Relaxed structures from a DFT study of interstitial Ge at the 90° Shockley partial in Si (Fd-3m)

They can include metastable forms and reference structures, such as a clean host or a free molecule. Learned potentials proposed many of the starting structures, and made any amorphous part.

The defect in the dipole's cell (GeSi576), relaxed in r2SCAN:
577
Lattice="18.8433 -18.9121 -0.0004 21.0148 18.9121 -0.0003 0 0 15.3992" pbc="T T T"
Si 16.458 -12.99 0.037
Si 23.086 -12.995 0.042
Si 18.673 -12.205 0.034
Si 25.258 -12.162 0.037
Si 11.93 -9.851 0.022
Si 7.478 -6.657 0.043
Si 9.707 -5.787 0.041
Si 30.718 5.786 0.027
Si 32.95 6.661 0.034
Si 28.499 9.856 0.022
Si 15.17 12.172 0.028
Si 21.759 12.21 0.031
Si 17.346 12.998 0.033
Si 23.974 12.997 0.041
Si 21.013 -16.153 0.093
Si 16.558 -15.351 0.078
Si 9.698 -3.371 0.062
Si 31.759 -2.866 0.095
Si 5.072 -2.748 0.1
Si 35.36 2.759 0.081
Si 8.652 2.899 0.125
Si 30.704 3.366 0.054
Si 4.345 3.566 0.096
Si 17.251 15.349 0.085
Si 23.877 15.357 0.082
Si 19.426 16.161 0.085
Si 37.953 -0.394 0.163
Si 2.491 0.402 0.181
Si 35.69 0.4 0.207
Si 4.747 -0.392 0.252
Si 31.276 -0.587 0.465
Si 9.097 0.621 0.526
Si 11.362 0.632 1.423
Si 29.006 -0.614 1.45
Si 15.735 -0.395 1.696
Si 26.415 -3.597 1.83
Si 13.146 -3.473 1.822
Si 19.879 -3.548 1.841
Si 28.628 -2.902 1.812
Si 15.444 -2.741 1.822
Si 22.109 -2.744 1.842
Si 22.323 -0.39 1.814
Si 17.994 0.396 1.766
Si 24.544 0.417 1.807
Si 18.283 2.744 1.82
Si 24.945 2.753 1.847
Si 11.779 2.913 1.784
Si 20.519 3.549 1.836
Si 27.252 3.489 1.847
Si 13.992 3.599 1.804
Si 14.056 5.938 1.843
Si 15.292 -9.841 1.922
Si 21.946 -9.847 1.919
Si 28.523 -9.8 1.87
Si 17.523 -9.058 1.915
Si 10.815 -9.026 1.949
Si 24.141 -9.042 1.912
Si 30.74 -6.798 1.872
Si 17.551 -6.695 1.877
Si 24.156 -6.7 1.876
Si 13.084 -5.854 1.875
Si 19.781 -5.906 1.874
Si 26.362 -5.933 1.858
Si 20.634 5.908 1.868
Si 27.334 5.866 1.886
Si 29.597 6.624 1.944
Si 16.262 6.705 1.865
Si 22.869 6.698 1.878
Si 9.69 6.797 1.862
Si 16.284 9.05 1.903
Si 29.612 9.03 1.948
Si 22.903 9.061 1.914
Si 11.908 9.801 1.871
Si 25.135 9.843 1.924
Si 18.481 9.852 1.913
Si 17.701 -16.142 2.008
Si 19.898 -15.35 2.009
Si 13.092 -13.02 1.964
Si 19.79 -12.995 1.964
Si 15.319 -12.212 1.956
Si 21.987 -12.201 1.961
Si 10.827 -6.621 1.953
Si 32.912 -5.971 1.952
Si 6.323 -5.887 1.973
Si 32.848 -3.635 2.01
Si 6.251 -3.515 2.011
Si 34.985 -2.759 2.011
Si 8.47 -2.648 2.022
Si 31.954 2.655 2.004
Si 5.446 2.768 2.03
Si 34.179 3.519 1.994
Si 7.573 3.661 2.038
Si 7.512 5.992 1.968
Si 18.446 12.206 1.953
Si 25.112 12.215 1.959
Si 20.644 13.002 1.961
Si 20.541 15.358 2.003
Si 22.738 16.151 2.013
Si 1.418 -0.401 2.095
Si 39.023 0.409 2.083
Si 34.607 -0.413 2.15
Si 5.821 0.423 2.196
Si 32.313 0.311 2.333
Si 8.096 -0.31 2.383
Si 12.371 -0.303 3.42
Si 28.032 0.314 3.463
Si 25.731 -0.397 3.635
Si 14.662 0.408 3.596
Si 25.412 -2.742 3.745
Si 12.023 -2.645 3.739
Si 19.046 -0.399 3.713
Si 21.285 0.413 3.738
Si 14.996 2.752 3.722
Si 17.219 3.54 3.748
Si 10.777 3.76 3.735
Si 18.639 -9.842 3.844
Si 25.228 -9.825 3.84
Si 20.853 -9.05 3.838
Si 27.424 -9.051 3.798
Si 14.169 -9.049 3.843
Si 14.194 -6.668 3.806
Si 20.88 -6.692 3.802
Si 27.424 -6.732 3.784
Si 29.642 -6.053 3.781
Si 16.447 -5.903 3.797
Si 23.094 -5.89 3.797
Si 29.646 -3.748 3.751
Si 16.541 -3.54 3.756
Si 23.191 -3.534 3.763
Si 18.799 -2.753 3.762
Si 28.392 2.657 3.753
Si 21.596 2.761 3.765
Si 23.858 3.554 3.776
Si 17.327 5.896 3.785
Si 23.969 5.915 3.806
Si 10.784 6.064 3.775
Si 13.003 6.74 3.775
Si 19.543 6.697 3.797
Si 26.226 6.679 3.815
Si 13.006 9.059 3.797
Si 19.576 9.055 3.832
Si 26.257 9.058 3.849
Si 15.2 9.841 3.83
Si 21.791 9.848 3.843
Si 21.018 -16.151 3.939
Si 16.561 -15.348 3.924
Si 16.46 -12.989 3.885
Si 23.09 -12.991 3.89
Si 18.675 -12.202 3.882
Si 25.261 -12.158 3.886
Si 11.931 -9.849 3.873
Si 7.477 -6.656 3.893
Si 9.707 -5.787 3.89
Si 9.697 -3.371 3.912
Si 5.074 -2.748 3.946
Si 35.362 2.758 3.931
Si 30.728 3.379 3.899
Si 4.349 3.569 3.944
Si 30.721 5.796 3.88
Si 32.952 6.663 3.885
Si 28.497 9.857 3.872
Si 15.169 12.177 3.872
Si 21.761 12.208 3.878
Si 17.345 13.003 3.88
Si 23.976 12.995 3.888
Si 17.246 15.355 3.927
Si 23.88 15.355 3.928
Si 19.424 16.161 3.932
Si 31.775 -2.883 3.958
Si 37.95 -0.393 4.01
Si 2.507 0.406 4.015
Si 8.651 2.898 3.975
Si 4.757 -0.391 4.093
Si 35.684 0.4 4.053
Si 31.325 -0.605 4.345
Si 9.094 0.62 4.377
Si 29.07 -0.612 5.312
Si 11.359 0.631 5.274
Si 15.726 -0.394 5.551
Si 22.41 -0.386 5.631
Si 17.981 0.399 5.625
Si 24.679 0.403 5.592
Si 11.778 2.912 5.634
Si 28.524 -9.796 5.72
Si 30.74 -6.783 5.716
Si 17.558 -6.69 5.726
Si 24.165 -6.692 5.725
Si 13.083 -5.852 5.725
Si 19.791 -5.9 5.722
Si 26.371 -5.922 5.705
Si 26.432 -3.583 5.673
Si 13.144 -3.472 5.673
Si 19.895 -3.541 5.687
Si 28.648 -2.896 5.652
Si 15.441 -2.74 5.673
Si 22.13 -2.735 5.684
Si 18.279 2.746 5.674
Si 24.975 2.75 5.688
Si 27.279 3.48 5.692
Si 13.991 3.599 5.655
Si 20.516 3.553 5.692
Si 14.056 5.937 5.696
Si 20.632 5.911 5.722
Si 27.343 5.862 5.733
Si 16.262 6.704 5.713
Si 22.866 6.701 5.735
Si 9.69 6.8 5.712
Si 16.286 9.047 5.748
Si 11.907 9.812 5.718
Si 13.099 -13.012 5.814
Si 19.797 -12.989 5.812
Si 15.326 -12.206 5.805
Si 21.993 -12.195 5.808
Si 15.297 -9.835 5.772
Si 21.951 -9.842 5.767
Si 17.529 -9.053 5.764
Si 10.816 -9.023 5.799
Si 24.147 -9.036 5.76
Si 10.827 -6.619 5.803
Si 32.921 -5.978 5.806
Si 6.321 -5.883 5.821
Si 34.191 3.528 5.845
Si 7.512 5.994 5.817
Si 29.601 6.633 5.795
Si 29.612 9.037 5.798
Si 22.902 9.064 5.767
Si 25.133 9.848 5.777
Si 18.483 9.851 5.76
Si 18.45 12.204 5.795
Si 25.11 12.219 5.81
Si 20.648 12.999 5.807
Si 20.547 15.354 5.845
Si 17.712 -16.137 5.851
Si 19.906 -15.344 5.855
Si 32.864 -3.645 5.867
Si 6.248 -3.512 5.86
Si 34.997 -2.757 5.863
Si 8.468 -2.647 5.872
Si 1.446 -0.399 5.927
Si 39.069 0.418 5.901
Si 31.967 2.664 5.855
Si 5.444 2.769 5.88
Si 7.572 3.662 5.887
Si 22.743 16.15 5.857
Si 34.638 -0.408 6.012
Si 5.813 0.422 6.049
Si 8.091 -0.31 6.235
Si 32.348 0.322 6.195
Si 12.366 -0.302 7.271
Si 28.077 0.31 7.339
Si 14.655 0.409 7.448
Si 19.075 -0.398 7.546
Si 25.769 -0.397 7.491
Si 27.426 -9.044 7.647
Si 27.428 -6.724 7.633
Si 29.648 -6.044 7.631
Si 16.452 -5.899 7.645
Si 23.101 -5.884 7.645
Si 29.656 -3.738 7.6
Si 16.548 -3.537 7.603
Si 23.202 -3.528 7.61
Si 18.808 -2.749 7.606
Si 25.426 -2.738 7.592
Si 12.022 -2.644 7.589
Si 21.333 0.408 7.557
Si 28.411 2.66 7.611
Si 14.995 2.751 7.573
Si 21.61 2.759 7.609
Si 17.216 3.544 7.6
Si 23.876 3.543 7.62
Si 10.776 3.76 7.585
Si 17.325 5.9 7.636
Si 10.783 6.065 7.625
Si 13 6.746 7.625
Si 19.54 6.701 7.649
Si 13.003 9.067 7.646
Si 16.474 -12.977 7.733
Si 23.089 -12.99 7.741
Si 18.686 -12.194 7.73
Si 25.261 -12.156 7.736
Si 11.935 -9.841 7.722
Si 18.646 -9.835 7.693
Si 25.23 -9.822 7.69
Si 14.174 -9.042 7.692
Si 20.86 -9.044 7.687
Si 14.198 -6.663 7.654
Si 20.887 -6.687 7.651
Si 7.475 -6.649 7.74
Si 9.706 -5.784 7.739
Si 30.745 3.398 7.744
Si 30.728 5.812 7.729
Si 23.978 5.907 7.653
Si 26.234 6.674 7.664
Si 32.961 6.674 7.735
Si 19.575 9.058 7.683
Si 26.26 9.057 7.697
Si 15.205 9.83 7.678
Si 21.79 9.851 7.695
Si 28.495 9.868 7.719
Si 15.181 12.16 7.716
Si 21.759 12.211 7.73
Si 17.355 12.994 7.726
Si 23.974 12.999 7.74
Si 21.015 -16.15 7.79
Si 16.58 -15.335 7.771
Si 9.695 -3.37 7.762
Si 31.79 -2.88 7.807
Si 5.073 -2.747 7.798
Si 38.031 -0.388 7.825
Si 35.813 0.429 7.838
Si 35.389 2.775 7.775
Si 8.65 2.899 7.825
Si 4.347 3.57 7.795
Si 17.264 15.344 7.768
Si 23.878 15.358 7.78
Si 19.439 16.159 7.775
Si 4.747 -0.391 7.949
Si 2.493 0.405 7.873
Si 31.374 -0.597 8.205
Si 9.091 0.621 8.228
Si 11.356 0.631 9.126
Si 29.108 -0.606 9.212
Si 15.736 -0.393 9.393
Si 24.678 0.397 9.436
Si 26.433 -3.578 9.526
Si 13.146 -3.47 9.521
Si 19.897 -3.539 9.534
Si 28.65 -2.885 9.5
Si 15.445 -2.738 9.52
Si 22.133 -2.737 9.531
Si 22.41 -0.388 9.476
Si 17.996 0.398 9.459
Si 18.284 2.746 9.519
Si 24.985 2.743 9.539
Si 11.776 2.912 9.484
Si 13.99 3.6 9.505
Si 20.521 3.551 9.534
Si 14.055 5.938 9.544
Si 15.306 -9.824 9.621
Si 21.951 -9.841 9.617
Si 28.523 -9.794 9.569
Si 10.819 -9.017 9.648
Si 17.535 -9.046 9.613
Si 24.147 -9.034 9.61
Si 30.738 -6.773 9.571
Si 17.561 -6.685 9.574
Si 24.166 -6.69 9.575
Si 32.933 -5.997 9.646
Si 19.792 -5.898 9.57
Si 26.373 -5.918 9.555
Si 13.086 -5.849 9.574
Si 27.29 3.476 9.55
Si 20.634 5.909 9.568
Si 27.353 5.863 9.582
Si 16.261 6.706 9.566
Si 22.869 6.698 9.58
Si 29.603 6.657 9.635
Si 9.69 6.802 9.561
Si 16.285 9.05 9.603
Si 22.903 9.062 9.615
Si 29.61 9.052 9.642
Si 11.905 9.82 9.571
Si 25.134 9.846 9.626
Si 18.483 9.851 9.612
Si 18.45 12.204 9.649
Si 17.707 -16.137 9.708
Si 19.903 -15.346 9.708
Si 13.121 -12.986 9.662
Si 19.795 -12.99 9.664
Si 15.343 -12.191 9.653
Si 21.991 -12.196 9.659
Si 10.829 -6.615 9.652
Si 6.321 -5.885 9.674
Si 32.888 -3.671 9.698
Si 6.248 -3.513 9.712
Si 35.018 -2.768 9.697
Si 8.467 -2.648 9.723
Si 32.009 2.712 9.687
Si 5.443 2.769 9.731
Si 34.223 3.561 9.693
Si 7.571 3.662 9.738
Si 7.512 5.994 9.667
Si 25.11 12.217 9.66
Si 20.646 13.003 9.66
Si 20.546 15.359 9.7
Si 22.742 16.153 9.712
Si 1.429 -0.397 9.795
Si 34.817 -0.4 9.764
Si 32.636 0.417 9.837
Si 39.041 0.415 9.779
Si 5.811 0.422 9.9
Si 8.088 -0.31 10.086
Si 12.371 -0.302 11.119
Si 28.009 0.293 11.192
Si 14.663 0.408 11.293
Si 12.024 -2.644 11.438
Si 19.069 -0.397 11.39
Si 25.717 -0.412 11.362
Si 21.32 0.409 11.397
Si 14.997 2.751 11.42
Si 17.219 3.541 11.447
Si 10.775 3.761 11.435
Si 18.64 -9.84 11.543
Si 25.228 -9.822 11.54
Si 20.854 -9.051 11.537
Si 14.182 -9.031 11.542
Si 27.426 -9.044 11.496
Si 14.204 -6.655 11.504
Si 20.878 -6.693 11.5
Si 27.424 -6.723 11.485
Si 29.642 -6.024 11.487
Si 16.455 -5.894 11.494
Si 23.091 -5.894 11.495
Si 29.641 -3.709 11.454
Si 16.549 -3.534 11.451
Si 23.19 -3.539 11.462
Si 25.412 -2.757 11.451
Si 18.808 -2.748 11.453
Si 28.448 2.654 11.481
Si 21.607 2.759 11.455
Si 23.872 3.543 11.462
Si 17.327 5.898 11.485
Si 23.977 5.907 11.499
Si 30.758 5.855 11.549
Si 10.783 6.066 11.474
Si 13.001 6.744 11.473
Si 19.542 6.699 11.497
Si 26.233 6.674 11.508
Si 13.004 9.064 11.493
Si 19.576 9.057 11.533
Si 26.26 9.055 11.546
Si 15.202 9.837 11.534
Si 21.79 9.85 11.544
Si 21.014 -16.151 11.643
Si 16.568 -15.344 11.627
Si 16.465 -12.984 11.587
Si 23.088 -12.991 11.591
Si 18.679 -12.2 11.583
Si 25.261 -12.156 11.586
Si 11.947 -9.824 11.572
Si 7.477 -6.654 11.594
Si 9.707 -5.786 11.59
Si 9.696 -3.37 11.612
Si 31.804 -2.936 11.629
Si 5.072 -2.748 11.65
Si 35.37 2.772 11.639
Si 30.759 3.445 11.584
Si 4.346 3.569 11.645
Si 32.982 6.702 11.581
Si 28.498 9.86 11.574
Si 15.174 12.171 11.579
Si 21.759 12.21 11.581
Si 17.351 12.995 11.578
Si 23.974 12.998 11.59
Si 17.261 15.345 11.62
Si 23.877 15.358 11.632
Si 19.433 16.163 11.633
Si 37.977 -0.388 11.715
Si 2.493 0.405 11.73
Si 35.73 0.414 11.745
Si 8.65 2.899 11.675
Ge 31.719 -0.577 11.752
Si 4.747 -0.392 11.801
Si 9.093 0.62 12.077
Si 30.148 0.783 12.757
Si 11.36 0.631 12.974
Si 15.737 -0.394 13.243
Si 28.565 -0.713 13.306
Si 22.375 -0.388 13.322
Si 17.996 0.397 13.309
Si 24.624 0.403 13.297
Si 11.778 2.912 13.333
Si 28.522 -9.796 13.418
Si 30.737 -6.782 13.415
Si 17.558 -6.689 13.425
Si 24.136 -6.72 13.427
Si 26.335 -5.964 13.411
Si 13.085 -5.851 13.425
Si 19.788 -5.901 13.421
Si 26.376 -3.639 13.39
Si 13.147 -3.471 13.372
Si 19.889 -3.543 13.384
Si 28.594 -3.007 13.396
Si 15.446 -2.739 13.37
Si 22.122 -2.74 13.381
Si 18.283 2.745 13.368
Si 24.967 2.744 13.384
Si 20.52 3.549 13.383
Si 27.273 3.475 13.386
Si 13.992 3.598 13.353
Si 14.056 5.937 13.393
Si 20.634 5.908 13.418
Si 27.352 5.857 13.423
Si 16.262 6.705 13.415
Si 22.868 6.698 13.427
Si 9.689 6.8 13.411
Si 11.905 9.813 13.415
Si 13.105 -12.996 13.512
Si 19.788 -12.997 13.515
Si 15.33 -12.198 13.506
Si 21.984 -12.206 13.51
Si 21.939 -9.856 13.468
Si 15.301 -9.829 13.472
Si 17.53 -9.05 13.464
Si 24.132 -9.056 13.461
Si 10.818 -9.021 13.499
Si 10.829 -6.618 13.503
Si 32.917 -5.977 13.508
Si 6.322 -5.886 13.524
Si 34.19 3.546 13.55
Si 7.511 5.993 13.517
Si 29.614 6.628 13.482
Si 16.285 9.049 13.453
Si 29.615 9.032 13.497
Si 22.902 9.062 13.464
Si 25.134 9.846 13.474
Si 18.482 9.853 13.462
Si 18.447 12.207 13.502
Si 25.111 12.217 13.51
Si 20.645 13.002 13.511
Si 17.701 -16.142 13.561
Si 19.897 -15.351 13.56
Si 32.865 -3.642 13.572
Si 6.249 -3.514 13.562
Si 35.008 -2.781 13.556
Si 8.469 -2.648 13.573
Si 1.424 -0.4 13.648
Si 39.034 0.412 13.639
Si 31.944 2.68 13.552
Si 5.443 2.769 13.581
Si 7.571 3.662 13.587
Si 20.542 15.358 13.554
Si 22.739 16.151 13.564
Si 34.667 -0.437 13.683
Si 5.812 0.422 13.751
Si 8.091 -0.31 13.936
Si 32.417 0.354 13.942
Si 12.373 -0.303 14.968
Si 14.665 0.408 15.143
Si 19.062 -0.4 15.245
Si 27.724 0.334 15.185
Si 27.42 -9.058 15.348
Si 27.415 -6.74 15.336
Si 29.64 -6.077 15.34
Si 16.449 -5.902 15.345
Si 23.078 -5.904 15.349
Si 29.646 -3.778 15.333
Si 23.163 -3.552 15.317
Si 16.545 -3.539 15.302
Si 18.804 -2.752 15.306
Si 25.374 -2.769 15.309
Si 12.025 -2.644 15.288
Si 25.528 -0.415 15.279
Si 21.311 0.408 15.259
Si 28.352 2.645 15.315
Si 14.998 2.751 15.27
Si 21.603 2.758 15.307
Si 17.22 3.54 15.297
Si 23.865 3.546 15.313
Si 10.777 3.761 15.284
Si 17.327 5.897 15.335
Si 23.976 5.909 15.348
Si 10.784 6.065 15.323
Si 13.002 6.743 15.322
Si 19.542 6.699 15.347
Si 13.004 9.063 15.342
Si 18.635 -9.846 15.395
Si 25.223 -9.831 15.391
Si 20.848 -9.057 15.389
Si 14.169 -9.048 15.392
Si 14.196 -6.667 15.354
Si 20.868 -6.701 15.353
Si 26.234 6.671 15.354
Si 19.575 9.057 15.383
Si 26.26 9.053 15.393
Si 15.201 9.838 15.382
Si 21.79 9.849 15.393
